First-principles data

compound & case & functional & remark & ionization energy of occupied level 4, counted from the highest, degenerate levels grouped [eV] & ionization energy of occupied level 5, counted from the highest, degenerate levels grouped [eV] \\
\hline
gaseous HNO & name: nitroxyl & G0W0@ωB97X-D3(BJ)//ωB97X-D3(BJ) & not checked against measurements & 24.2 & 36.1 \\